Computed values

G₀W₀@r2SCAN run on β-gallium sesquioxide in #12 finished: theoretical excess of the least direct gap over the band gap by G0W0, before the exciton = 0.08 eV
G₀W₀@r2SCAN run on iodyl disulfate (S₂I₂O₁₁) in #14 finished: theoretical excess of the least direct gap over the band gap by G0W0, before the exciton = 0.02 eV